Relaxed structures from a DFT study of In on Hf's site near the interface of amorphous HfO2 on amorphous InGaZn4O7

They can include metastable forms and reference structures, such as a clean host or a free molecule. Learned potentials proposed many of the starting structures, and made any amorphous part.

A periodic cell (Ga11Hf39In12O157Zn44, charge +1), relaxed in r2SCAN:
263
Lattice="11 0 0 0 11 0 0 0 26.5684" pbc="T T T"
O 4.362 8.653 0.196
O 10.96 7.153 0.508
O 2.934 6.536 0.696
O 9.732 9.52 0.773
In 1.451 2.499 0.858
O 6.774 8.984 0.9
Zn 0.205 10.76 1.05
Zn 7.353 7.12 1.086
O 6.179 5.565 1.306
Zn 5.901 1.812 1.429
O 5.157 0.003 1.522
O 1.297 4.474 1.487
Zn 2.856 8.38 1.532
In 8.009 10.523 1.54
O 1.845 9.955 1.652
O 10.859 1.564 2.013
Zn 4.431 6.032 1.975
Zn 10.173 7.938 2.137
Zn 3.331 0.071 2.201
O 7.809 1.45 2.267
O 2.621 1.869 2.49
Zn 5.556 9.147 2.498
O 5.395 3.26 2.574
O 8.902 4.131 2.663
Zn 6.925 4.38 2.688
Ga 9.302 2.366 2.757
O 8.438 7.265 2.757
O 4.277 7.803 2.912
Zn 1.474 5.172 3.238
O 3.454 5.424 3.617
O 0.113 6.508 3.636
O 7.069 9.972 3.558
Zn 0.984 1.839 3.726
In 3.738 3.221 3.744
O 10.258 9.174 3.879
O 4.006 10.58 4.037
In 9.054 5.715 4.107
Zn 5.809 0.232 4.382
Zn 8.213 8.678 4.418
O 9.957 1.879 4.498
O 1.721 3.523 4.461
O 7.1 4.882 4.619
Ga 3.636 7.045 4.614
O 2.193 8.339 4.579
Zn 10.137 10.938 4.694
Ga 0.399 7.957 4.751
O 5.042 2.057 5.025
O 1.262 0.29 5.101
Ga 2.733 10.023 5.165
Zn 6.373 3.364 5.467
O 8.282 7.199 5.657
O 5.048 7.366 5.75
Zn 1.049 4.677 5.938
O 10.053 4.957 5.857
Zn 9.558 3.066 6.09
Zn 6.538 6.137 6.094
O 8.906 10.404 6.096
O 2.375 6.083 6.284
O 6.017 10.843 6.39
O 0.08 7.932 6.562
Ga 1.17 1.337 6.655
O 7.772 2.421 6.735
Zn 5.375 8.986 6.745
Zn 4.668 1.301 6.754
Ga 7.7 0.505 6.933
O 0.44 2.979 6.946
O 5.349 4.489 6.875
O 3.295 9.484 6.88
In 9.469 6.556 7.319
Zn 10.187 9.557 7.349
O 2.849 1.13 7.405
Zn 3.719 5.298 7.482
Zn 1.995 7.649 7.538
O 0.103 0.281 7.734
O 7.623 5.523 7.963
In 6.583 3.641 8.411
O 6.355 8.34 8.359
O 5.234 2.006 8.498
Ga 2.664 10.441 8.452
O 7.726 0.264 8.749
Zn 0.633 3.854 8.74
O 9.398 8.382 8.749
O 10.647 5.522 8.751
O 1.475 9.057 8.841
O 2.593 4.14 8.879
O 3.496 6.878 8.865
Zn 3.312 2.352 9.187
Zn 4.631 8.344 9.439
Ga 0.235 0.898 9.472
Zn 5.778 0.509 9.563
In 6.725 6.44 9.601
O 4.214 10.245 9.564
O 2.043 0.74 9.831
In 7.714 9.327 9.806
O 10.742 2.573 9.916
O 5.336 4.878 10.024
In 10.932 8.9 10.279
Zn 8.27 1.357 10.437
O 7.361 3.109 10.417
O 10.105 10.84 10.415
In 3.273 5.467 10.452
Ga 10.268 5.854 10.492
O 8.412 6.079 10.891
O 6.047 7.973 10.864
O 4.01 2.141 11.031
O 0.523 7.074 11.063
O 6.908 10.973 11.084
Zn 5.551 3.341 11.357
In 3.337 0.006 11.474
O 8.921 8.828 11.54
Zn 8.395 4.233 11.678
O 10.397 4.512 11.783
Zn 10.811 2.595 11.886
O 1.582 9.777 11.894
O 2.243 4.574 12.113
O 3.681 6.864 12.109
Zn 2.035 7.918 12.129
O 9.094 1.589 12.307
Zn 9.357 10.601 12.251
Zn 2.734 2.661 12.488
Zn 8.255 7.309 12.54
Ga 5.137 7.949 12.546
O 4.656 9.733 12.534
Zn 6.297 10.821 12.903
Zn 0.508 5.472 13.121
O 0.984 1.771 13.228
O 5.105 4.031 13.15
O 3.775 0.999 13.4
O 6.484 7.008 13.444
Zn 1.008 10.783 13.544
O 8.175 4.093 13.617
Zn 3.472 5.179 13.582
O 6.535 1.651 13.727
O 9.561 6.577 13.832
O 1.29 7.213 13.779
Ga 8.282 2.262 13.88
O 10.147 10.04 13.954
Zn 6.448 5.029 14.067
Zn 10.587 8.15 14.279
O 6.981 9.634 14.295
O 2.957 3.214 14.479
Zn 4.058 10.336 14.563
Hf 4.83 2.277 14.683
O 0.006 4.276 14.749
O 4.427 8.29 14.707
O 2.14 9.974 14.903
O 9.341 1.491 15.185
Hf 1.178 2.726 15.185
Hf 8.575 10.394 15.335
Hf 9.291 5.246 15.389
O 3.077 5.918 15.363
Hf 2.495 7.864 15.352
Hf 6.437 7.834 15.487
O 7.284 5.887 15.651
O 8.466 8.314 15.864
O 4.595 0.747 16.042
O 5.22 3.849 15.967
O 0.481 8.316 16.091
O 7.259 0.671 16.301
O 8.32 3.723 16.318
O 1.022 1.272 16.581
O 1.998 3.559 16.903
Hf 3.532 4.845 17.041
O 5.297 6.554 16.965
O 5.897 9.118 16.979
In 1.389 10.259 17.006
O 9.808 6.141 17.119
O 9.476 10.292 17.069
Hf 8.643 1.891 17.225
O 2.884 8.692 17.188
Hf 6.676 4.687 17.415
Hf 9.89 8.16 17.352
Hf 5.77 0.109 17.598
O 10.512 3.753 18.169
Hf 4.468 7.924 18.193
O 7.266 2.906 18.342
O 3.006 6.242 18.403
O 10.13 1.268 18.459
Hf 0.906 2.403 18.469
O 4.914 4.268 18.484
O 0.171 9.41 18.592
O 2.169 0.367 18.811
O 7.537 0.412 18.793
O 7.683 5.832 18.756
O 8.655 8.581 18.913
O 4.727 9.89 18.936
O 5.097 1.529 19.171
Hf 9.596 5.192 19.239
O 2.293 3.766 19.418
O 0.297 6.873 19.435
Hf 9.351 10.597 19.419
O 5.598 7.409 19.836
O 2.257 10.523 20.037
Hf 4.189 3.271 20.088
Hf 1.854 5.646 20.157
Hf 7.228 2.028 20.287
Hf 7.616 7.67 20.336
Hf 0.933 8.665 20.306
O 8.655 3.657 20.352
Hf 4.395 0.031 20.506
O 0.613 2.038 20.519
O 2.696 7.687 20.642
O 8.949 1.085 20.828
O 10.93 4.712 20.808
O 8.948 6.405 20.994
O 10.867 10.351 20.973
O 5.903 3.422 21.12
O 3.337 1.644 21.184
O 3.639 5.131 21.198
O 8.333 9.504 21.207
O 6.183 0.509 21.347
Hf 9.983 2.73 21.547
Hf 4.65 7.39 21.666
Hf 1.53 0.747 21.794
O 4.61 9.505 21.848
O 10.893 8.019 22.026
O 6.629 8.064 22.181
O 1.414 5.999 22.325
Hf 10.223 5.883 22.506
O 5.78 5.913 22.632
O 7.866 2.548 22.655
O 1.804 9.777 22.715
Hf 9.775 9.887 22.712
Hf 6.475 10.099 22.762
O 10.85 1.179 22.918
O 1.787 3.379 23.013
Hf 6.566 4.089 22.975
O 10.297 3.92 23.208
Hf 3.023 4.798 23.183
O 3.538 7.226 23.35
Hf 1.516 7.819 23.38
O 8.277 5.497 23.479
O 8.223 10.898 23.525
O 4.645 3.531 23.643
O 2.336 1.067 23.725
O 8.786 8.309 23.759
Hf 7.082 7.103 24.091
O 5.691 0.604 24.182
O 10.978 6.752 24.434
Hf 0.557 2.524 24.462
O 5.955 8.892 24.525
O 10.902 9.586 24.501
Hf 7.766 1.526 24.65
Hf 4.052 1.935 24.846
Zn 9.138 4.151 24.918
O 2.507 5.66 24.95
Hf 1.852 10.5 24.89
O 7.184 3.581 24.974
O 9.555 2.088 25.095
O 2.217 8.499 25.176
O 5.58 6.147 25.257
Hf 3.892 7.214 25.495
O 2.382 2.889 25.618
Hf 9.863 8.128 25.576
O 3.637 0.057 25.728
O 10.981 4.124 25.741
O 8.204 7.036 25.888
O 0.817 0.833 26.019
Hf 5.52 10.202 26.087
O 7.261 0.393 26.283
Zn 5.902 4.425 26.258
O 5.117 2.613 26.364
Hf 1.1 5.648 26.436

A periodic cell (Ga11Hf39In12O157Zn44, charge +1), relaxed in r2SCAN:
263
Lattice="11 0 0 0 11 0 0 0 26.5684" pbc="T T T"
O 4.37 8.621 0.158
O 10.947 7.13 0.537
O 2.939 6.486 0.665
In 1.483 2.498 0.848
O 9.718 9.508 0.831
O 6.766 8.976 0.908
Zn 0.181 10.773 1.038
Zn 7.338 7.115 1.105
O 6.172 5.557 1.313
Zn 5.896 1.798 1.432
O 1.296 4.464 1.479
Zn 2.852 8.367 1.477
O 5.158 10.985 1.531
O 1.843 9.95 1.584
In 7.992 10.517 1.566
O 10.867 1.567 2.009
Zn 4.422 6.017 1.969
Zn 3.323 0.052 2.184
Zn 10.172 7.939 2.163
O 7.805 1.445 2.295
O 2.631 1.858 2.483
Zn 5.542 9.141 2.507
O 5.402 3.248 2.582
O 8.906 4.127 2.657
Zn 6.931 4.369 2.685
Ga 9.307 2.363 2.753
O 8.431 7.26 2.769
O 4.25 7.799 2.883
Zn 1.471 5.166 3.227
O 3.451 5.418 3.612
O 0.117 6.506 3.64
O 7.057 9.96 3.569
Zn 0.987 1.837 3.715
In 3.739 3.215 3.743
O 10.259 9.171 3.894
O 4.004 10.573 4.027
In 9.056 5.708 4.104
Zn 5.803 0.237 4.376
Zn 8.211 8.675 4.424
O 9.963 1.879 4.496
O 1.723 3.518 4.453
O 7.105 4.879 4.614
Ga 3.63 7.046 4.598
O 2.195 8.344 4.576
Zn 10.141 10.94 4.693
Ga 0.405 7.954 4.756
O 5.04 2.055 5.026
O 1.268 0.291 5.094
Ga 2.737 10.024 5.167
Zn 6.375 3.36 5.454
O 8.282 7.196 5.658
O 5.052 7.372 5.72
Zn 1.052 4.678 5.927
O 10.057 4.955 5.851
Zn 9.566 3.065 6.085
Zn 6.538 6.139 6.081
O 8.91 10.407 6.095
O 2.377 6.086 6.273
O 6.02 10.843 6.384
Ga 1.181 1.341 6.645
O 0.091 7.935 6.566
O 7.776 2.421 6.729
Zn 5.377 8.984 6.728
Zn 4.679 1.299 6.758
Ga 7.7 0.505 6.929
O 0.449 2.981 6.938
O 5.36 4.497 6.864
O 3.299 9.482 6.88
In 9.474 6.562 7.308
Zn 10.194 9.564 7.343
O 2.858 1.128 7.394
Zn 3.724 5.297 7.459
Zn 2.002 7.658 7.534
O 0.121 0.281 7.729
O 7.636 5.523 7.96
O 6.36 8.338 8.339
In 6.604 3.645 8.393
O 5.245 2.017 8.496
Ga 2.675 10.45 8.454
O 7.727 0.268 8.746
Zn 0.647 3.864 8.728
O 10.67 5.539 8.726
O 9.401 8.389 8.737
O 3.511 6.886 8.844
O 1.489 9.064 8.848
O 2.61 4.141 8.866
Zn 3.327 2.356 9.183
Zn 4.641 8.355 9.426
Ga 0.259 0.911 9.462
Zn 5.795 0.533 9.582
In 6.734 6.453 9.589
O 4.233 10.256 9.559
O 2.067 0.765 9.827
In 7.708 9.337 9.789
O 10.737 2.583 9.887
O 5.357 4.882 10.016
In 10.929 8.918 10.269
Zn 8.302 1.356 10.438
O 7.386 3.107 10.395
In 3.302 5.48 10.425
O 10.124 10.869 10.416
Ga 10.266 5.881 10.457
O 6.058 7.996 10.85
O 8.419 6.098 10.876
O 4.051 2.128 11.031
O 0.525 7.088 11.054
O 6.931 10.995 11.099
Zn 5.584 3.342 11.331
In 3.385 0.014 11.477
O 8.933 8.848 11.496
Zn 8.414 4.243 11.644
O 10.416 4.534 11.739
Zn 10.8 2.608 11.853
O 1.632 9.799 11.862
O 2.281 4.579 12.074
O 3.716 6.88 12.088
Zn 2.074 7.946 12.078
Zn 9.354 10.605 12.249
O 9.106 1.594 12.331
Zn 2.753 2.659 12.456
Zn 8.261 7.363 12.523
Ga 5.159 7.981 12.552
O 4.717 9.776 12.554
Zn 6.381 10.808 12.948
Zn 0.56 5.516 13.021
O 5.142 4.006 13.134
O 0.996 1.792 13.174
O 3.751 1.009 13.435
O 6.504 7.024 13.422
Zn 3.515 5.175 13.545
Zn 1.035 10.799 13.501
O 8.189 4.1 13.572
O 1.355 7.211 13.716
O 6.591 1.627 13.818
O 9.53 6.652 13.838
Ga 8.33 2.272 13.926
O 10.21 9.999 13.895
Zn 6.465 5.07 13.994
Zn 10.679 8.121 14.331
O 7.155 9.586 14.268
O 2.957 3.257 14.444
O 10.993 4.354 14.633
Zn 4.038 10.349 14.61
Hf 4.854 2.287 14.674
O 4.482 8.317 14.684
O 2.092 9.927 14.888
Hf 1.159 2.845 15.077
O 9.45 1.538 15.221
Hf 9.246 5.258 15.311
O 3.136 5.875 15.341
Hf 2.561 7.797 15.316
Hf 8.737 10.319 15.377
Hf 6.501 7.865 15.501
O 7.254 5.903 15.61
O 4.759 0.741 16.014
O 5.162 3.841 15.983
O 0.596 7.941 16.131
O 8.452 8.326 16.066
O 8.208 3.717 16.203
O 0.893 1.289 16.431
O 7.507 0.523 16.457
O 10.122 10.01 16.744
O 1.86 3.612 16.844
In 1.239 10.039 16.912
O 5.311 6.557 16.976
O 5.89 9.116 17.001
Hf 3.473 4.828 17.066
O 9.733 6.02 17.081
O 2.93 8.714 17.127
Hf 8.719 2.027 17.255
Hf 6.631 4.713 17.372
O 1.94 0.989 17.481
Hf 10.048 7.989 17.498
Hf 5.84 0.099 17.643
O 10.237 3.592 18.052
Hf 4.477 7.945 18.176
O 7.251 2.909 18.33
O 10.157 1.097 18.398
O 2.984 6.278 18.377
Hf 0.816 2.493 18.493
O 4.89 4.29 18.469
O 7.654 5.858 18.741
O 0.29 9.32 18.75
O 7.523 0.364 18.925
O 8.685 8.671 18.897
O 4.69 9.928 18.933
O 5.073 1.524 19.176
Hf 9.537 5.178 19.214
O 0.158 6.704 19.205
O 2.251 3.825 19.324
Hf 9.351 10.605 19.569
O 5.599 7.448 19.836
Hf 4.172 3.305 20.084
Hf 1.775 5.706 20.107
Hf 7.197 2.025 20.312
Hf 7.623 7.716 20.311
O 8.624 3.654 20.382
O 2.349 10.498 20.422
Hf 4.358 0.025 20.544
O 0.594 2.049 20.481
Hf 1.11 8.911 20.497
O 2.689 7.616 20.664
O 10.895 4.687 20.781
O 8.942 1.127 20.863
O 8.933 6.424 20.96
O 5.883 3.444 21.11
O 10.85 10.431 21.084
O 3.352 1.736 21.175
O 3.57 5.066 21.201
O 8.336 9.527 21.263
O 6.16 0.539 21.407
Hf 9.966 2.76 21.588
Hf 4.657 7.381 21.676
Hf 1.573 0.838 21.83
O 4.654 9.48 21.867
O 10.928 8.009 22.049
O 6.66 8.034 22.172
O 1.373 5.945 22.319
Hf 10.178 5.91 22.498
O 5.754 5.908 22.633
O 7.845 2.561 22.676
Hf 6.521 10.076 22.742
Hf 9.827 9.892 22.832
O 1.709 3.243 22.93
O 1.692 9.716 22.883
O 10.834 1.195 22.96
Hf 6.523 4.087 22.982
Hf 2.921 4.689 23.143
O 10.273 3.954 23.23
O 3.548 7.265 23.364
Hf 1.516 7.724 23.45
O 8.253 5.501 23.461
O 4.6 3.508 23.634
O 8.239 10.903 23.557
O 2.401 1.002 23.745
O 8.804 8.287 23.777
Hf 7.078 7.098 24.097
O 5.695 0.605 24.215
Hf 0.502 2.503 24.504
O 10.935 6.734 24.464
O 6.002 8.902 24.516
Hf 7.736 1.526 24.668
O 10.812 9.653 24.662
Hf 4.053 1.901 24.855
Zn 9.106 4.167 24.925
O 2.432 5.68 24.868
Hf 1.844 10.453 24.93
O 7.159 3.587 24.982
O 9.522 2.098 25.128
O 2.158 8.448 25.25
O 5.577 6.125 25.253
Hf 3.887 7.173 25.481
O 2.368 2.924 25.573
Hf 9.838 8.113 25.629
O 3.635 0.04 25.77
O 10.947 4.125 25.755
O 8.179 7.016 25.904
O 0.819 0.866 26.023
Hf 5.526 10.189 26.085
O 7.255 0.398 26.312
Zn 5.887 4.413 26.275
O 5.092 2.611 26.384
Hf 1.081 5.64 26.426

A periodic cell (Ga11Hf39In12O157Zn44, charge +1), relaxed in HSE06:
263
Lattice="11 0 0 0 11 0 0 0 26.5684" pbc="T T T"
O 4.368 8.651 0.156
O 10.958 7.141 0.508
O 2.938 6.531 0.66
O 9.729 9.514 0.786
In 1.466 2.501 0.862
O 6.78 8.98 0.877
Zn 0.201 10.77 1.04
Zn 7.353 7.108 1.076
O 6.17 5.56 1.302
Zn 5.905 1.805 1.414
O 1.311 4.474 1.47
Zn 2.859 8.39 1.475
In 8.003 10.516 1.521
O 5.149 10.996 1.5
O 1.849 9.963 1.621
O 10.875 1.579 2.003
Zn 4.42 6.038 1.954
Zn 10.18 7.924 2.149
Zn 3.326 0.077 2.207
O 7.833 1.432 2.245
O 2.627 1.879 2.487
Zn 5.56 9.163 2.471
O 5.395 3.242 2.572
Ga 9.309 2.362 2.743
O 8.895 4.12 2.673
Zn 6.914 4.38 2.692
O 8.444 7.242 2.752
O 4.27 7.82 2.871
Zn 1.483 5.17 3.225
O 7.069 9.963 3.543
O 3.464 5.438 3.613
O 0.116 6.499 3.643
Zn 0.99 1.851 3.73
In 3.747 3.223 3.739
O 10.268 9.162 3.889
O 4 10.575 4.037
In 9.051 5.699 4.11
Zn 5.8 0.214 4.398
O 1.739 3.534 4.449
Zn 8.217 8.649 4.38
O 9.967 1.877 4.479
O 7.096 4.877 4.616
Ga 3.667 7.078 4.564
O 2.202 8.332 4.597
Zn 10.142 10.934 4.692
Ga 0.407 7.941 4.758
O 5.03 2.075 5.03
O 1.272 0.294 5.104
Ga 2.735 10.023 5.175
Zn 6.373 3.368 5.49
O 8.287 7.184 5.649
O 5.057 7.383 5.714
Zn 1.042 4.662 5.941
O 10.043 4.947 5.851
Zn 9.567 3.051 6.084
Zn 6.533 6.14 6.084
O 8.913 10.438 6.099
O 2.347 6.056 6.331
O 6.023 10.853 6.389
O 0.07 7.923 6.558
Ga 1.183 1.325 6.666
O 7.774 2.423 6.743
Zn 4.675 1.315 6.764
Zn 5.366 8.986 6.758
Ga 7.698 0.514 6.939
O 0.446 2.963 6.945
O 5.361 4.501 6.894
O 3.308 9.494 6.882
In 9.464 6.544 7.311
Zn 10.18 9.557 7.327
O 2.858 1.118 7.403
Zn 3.709 5.284 7.494
Zn 1.986 7.624 7.555
O 0.131 0.265 7.743
O 7.625 5.526 7.988
In 6.585 3.653 8.423
O 6.346 8.331 8.366
O 5.247 2.017 8.512
Ga 2.679 10.435 8.461
O 7.721 0.255 8.75
Zn 0.633 3.849 8.746
O 10.629 5.51 8.75
O 9.381 8.377 8.71
O 1.488 9.05 8.842
O 2.601 4.121 8.912
O 3.503 6.864 8.886
Zn 3.324 2.336 9.218
Ga 0.272 0.885 9.477
Zn 4.636 8.33 9.464
Zn 5.789 0.508 9.573
In 6.742 6.431 9.626
O 4.231 10.239 9.568
O 2.076 0.739 9.829
In 7.696 9.321 9.777
O 10.765 2.552 9.922
O 5.354 4.872 10.035
In 10.9 8.883 10.219
Zn 8.279 1.365 10.438
O 7.375 3.114 10.412
O 10.14 10.824 10.401
In 3.302 5.456 10.453
Ga 10.268 5.859 10.49
O 8.421 6.066 10.903
O 6.06 7.958 10.867
O 0.516 7.097 11.021
O 4.038 2.102 11.067
O 6.942 10.979 11.094
Zn 5.566 3.329 11.355
O 8.905 8.805 11.457
In 3.389 10.997 11.49
Zn 8.425 4.229 11.684
O 10.433 4.524 11.778
Zn 10.82 2.591 11.891
O 1.666 9.807 11.892
O 2.299 4.557 12.116
O 3.706 6.874 12.079
Zn 2.051 7.935 12.068
Zn 9.324 10.575 12.192
O 9.105 1.593 12.316
Zn 2.761 2.643 12.533
Zn 8.25 7.343 12.542
O 4.717 9.748 12.54
Ga 5.146 7.958 12.561
Zn 6.354 10.8 12.937
Zn 0.572 5.452 13.112
O 1.004 1.788 13.24
O 5.143 3.993 13.163
O 3.789 0.979 13.456
O 6.476 7.003 13.452
Zn 1.021 10.777 13.52
O 8.194 4.095 13.617
Zn 3.531 5.183 13.556
O 1.344 7.204 13.701
O 6.598 1.606 13.832
O 10.181 9.988 13.819
Ga 8.327 2.267 13.902
O 9.511 6.644 13.885
Zn 6.476 5.04 14.069
Zn 10.679 8.128 14.304
O 7.157 9.582 14.251
O 2.973 3.203 14.538
Zn 4.016 10.327 14.624
Hf 4.862 2.271 14.696
O 10.995 4.307 14.732
O 4.461 8.331 14.72
O 2.065 9.922 14.939
O 9.403 1.533 15.217
Hf 1.175 2.761 15.197
O 3.136 5.91 15.32
Hf 8.74 10.348 15.328
Hf 9.292 5.282 15.391
Hf 2.476 7.827 15.357
Hf 6.47 7.87 15.493
O 7.282 5.929 15.664
O 5.223 3.863 15.966
O 4.748 0.754 16.062
O 0.56 7.8 16.107
O 8.427 8.38 16.072
O 8.253 3.765 16.272
O 7.527 0.493 16.495
O 10.248 9.997 16.529
O 1.131 1.334 16.612
O 1.881 3.673 16.921
Hf 3.507 4.851 17.011
O 5.285 6.543 16.989
O 5.856 9.105 16.994
In 1.311 10.28 17.012
O 9.757 6.045 17.207
O 2.851 8.727 17.188
Hf 8.734 2.032 17.251
Hf 6.631 4.709 17.396
Hf 10.013 8.092 17.396
Hf 5.856 0.071 17.643
O 10.295 3.529 18.126
Hf 4.439 7.948 18.174
O 7.253 2.888 18.33
O 10.127 1.038 18.351
O 2.983 6.235 18.378
Hf 0.885 2.366 18.463
O 4.87 4.242 18.46
O 0.129 9.39 18.685
O 2.123 0.357 18.829
O 7.627 5.836 18.793
O 8.634 8.668 18.867
O 4.725 9.905 18.948
O 7.494 0.342 18.958
O 5.102 1.525 19.205
Hf 9.516 5.139 19.228
O 2.245 3.741 19.408
O 0.309 6.893 19.43
Hf 9.328 10.59 19.568
O 5.586 7.44 19.822
O 2.228 10.546 20.035
Hf 4.16 3.265 20.073
Hf 1.848 5.653 20.116
Hf 7.189 2.013 20.307
Hf 7.611 7.688 20.276
Hf 0.942 8.671 20.349
O 8.61 3.649 20.372
Hf 4.384 0.036 20.519
O 0.555 2.009 20.498
O 2.711 7.681 20.613
O 10.9 4.696 20.756
O 8.94 1.113 20.864
O 8.963 6.426 20.927
O 5.867 3.423 21.114
O 10.864 10.355 21.051
O 3.305 1.643 21.172
O 3.607 5.106 21.174
O 8.339 9.497 21.247
O 6.147 0.523 21.398
Hf 9.967 2.745 21.564
Hf 4.649 7.406 21.65
Hf 1.506 0.754 21.802
O 4.615 9.501 21.853
O 10.88 8.014 22.05
O 6.638 8.047 22.151
O 1.392 6.001 22.291
Hf 10.212 5.895 22.462
O 5.741 5.918 22.634
O 7.836 2.554 22.659
O 1.791 9.767 22.731
Hf 9.773 9.871 22.777
Hf 6.484 10.08 22.76
O 10.846 1.214 22.929
O 1.769 3.377 23.015
Hf 6.539 4.099 22.956
O 10.286 3.951 23.197
Hf 3.003 4.798 23.154
O 3.519 7.225 23.329
O 8.259 5.519 23.417
Hf 1.501 7.799 23.401
O 8.218 10.907 23.533
O 4.622 3.537 23.636
O 2.334 1.063 23.722
O 8.766 8.325 23.789
Hf 7.072 7.097 24.079
O 5.69 0.601 24.198
O 10.956 6.749 24.429
Hf 0.548 2.532 24.474
O 5.957 8.892 24.5
O 10.897 9.576 24.535
Hf 7.747 1.541 24.644
Hf 4.045 1.937 24.839
Zn 9.129 4.165 24.896
O 2.478 5.681 24.912
Hf 1.855 10.5 24.89
O 7.179 3.607 24.951
O 9.535 2.109 25.084
O 5.575 6.153 25.246
O 2.211 8.497 25.176
Hf 3.888 7.213 25.467
O 2.379 2.892 25.623
Hf 9.851 8.109 25.595
O 3.635 0.06 25.715
O 10.972 4.131 25.735
O 8.205 6.997 25.876
O 0.815 0.843 26.006
Hf 5.523 10.208 26.071
Zn 5.901 4.429 26.247
O 7.26 0.397 26.278
O 5.124 2.612 26.344
Hf 1.098 5.642 26.422
